a-SiO<sub>2</sub> slab with 4.1 surface OH per nm², pentakis(dimethylamido)tantalum adsorbed, 1.45 nm² surface unit cell, gas-phase pressure of 10 Pa
functional: transition-state theory on optB88-vdW//r²SCAN+rVV10
remark: not checked against measurements; one patch of a glass that a learned potential made; the slab has a lower form
log10 of the equilibrium fractional coverage of the molecular (non-dissociated) precursor state at 250 °C, ignoring its reactions: -2.1